Computed values

1. C-site vacancy close to the SiO2/4H-SiC interface, model 3 with SiO2 on both polar faces, in 4H-SiC, 1.2 Å from Si-face SiO2/4H-SiC(0001) interface 1, site coordinated by 4 Si: HISS (remark: one site in one model; not converged with the cell's size; the same calculation in HSE06 missed its lab check) transition level above valence band of 4H-SiC (-1/-2) 3.29 eV